Calculated properties

Formula	Case	Method	Remark	Result
OH-terminated amorphous HfO₂ (6.7 OH nm⁻²)	reaction O-H* + HfCl4 → O-HfCl3* + HCl at a full inhibitor layer of 1,2-ethanedithiol (bound by ethanedithiol + OH* → C2H5S2* + H2O; 3.3 per nm²), 1.19 nm² surface unit cell	ωB97M-V//r2SCAN+rVV10	not checked against measurements; one patch of a glass that a learned potential made	reaction energy to the adsorbed products, relative to the separated reactants -1.29 eV
clean (110) surface of molybdenum	reaction HfCp2Me2 → C12H15Hf* + H* (by C-H scission; HfCp2Me2 = bis(cyclopentadienyl)dimethylhafnium), 1.12 nm² surface unit cell	rev-vdW-DF2//r2SCAN+rVV10	not checked against measurements; other bonds change too	reaction energy to the adsorbed products, relative to the separated reactants -3.53 eV
bare c-TaN(100) (distorted)	reaction Ru(EtCp)2 → C14H17Ru* + H* (by C-H scission, with the H going to the surface's N; Ru(EtCp)2 = bis(ethylcyclopentadienyl)ruthenium), 1.54 nm² surface unit cell	rev-vdW-DF2//r2SCAN+rVV10	not checked against measurements; a structure isn't fully relaxed; its electronic state is in doubt; the ideal slab's distortion is peculiar to this cell	reaction energy to the adsorbed products, relative to the separated reactants 0.09 eV
clean (110) surface of tungsten	reaction C3H9Si* → CH3* + C2H6Si* at a full inhibitor layer of chlorotrimethylsilane (bound by SiMe3Cl → SiC3H9* + Cl*; 2.0 per nm²), 1.48 nm² surface unit cell	RPBE//r2SCAN+rVV10	r2SCAN+rVV10 missed its lab check on layers' densities and losses; the products may lie far above their lowest places	reaction energy ΔE, products in the adsorbed state 0.54 eV
amorphous SiO2 with 4.1 OH per nm²	reaction [C7H5O2]* + MoO2Cl2 → Cl* + [C7H5O2]MoO2Cl at a full inhibitor layer of benzoic acid (bound by PhCOOH + OH* → C7H5O2* + H2O; 3.4 per nm²), less one molecule per cell,, 1.45 nm² cell	optB88-vdW//r2SCAN+rVV10	not checked against measurements; one patch of a glass that a learned potential made; the slab has a lower form	reaction energy from the separated reactants to the separated products 0.89 eV
Si₀.₅Ge₀.₅(100) surface in which each Si–Ge dimer has OH on Si and H on Ge, with the OH alternating between the two sides of the row	reaction Mo(CO)6 → Mo(CO)5* + CO, 1.22 nm² surface unit cell	HSE06-D3(BJ)//r2SCAN+rVV10	not checked against measurements; one random arrangement of the alloy	reaction energy to the adsorbed products, relative to the separated reactants 0.04 eV; reaction energy from the separated reactants to the separated products 0.29 eV; by-product desorption energy 0.26 eV
clean (100) surface of copper	reaction MoCl5 → MoCl4* + Cl*, 1.01 nm² surface unit cell	optB88-vdW//r2SCAN+rVV10	not checked against measurements	reaction energy to the adsorbed products, relative to the separated reactants -3.47 eV
Cu₂O(100) with 5.6 bridging OH/nm² (model of native copper oxide)	reaction O-H* + hexyne → O-(hexyne·H)* (with one of the surface's O pulled off it and onto the C; hexyne = 3-hexyne), 1.43 nm² surface unit cell	HSE06-D3(BJ)//r2SCAN+rVV10	not checked against measurements	reaction energy to the adsorbed products, relative to the separated reactants -1.50 eV